First-principles data

- AlBaLiSb2 (I-4m2): SOGGA11 electron effective mass 0.31 m₀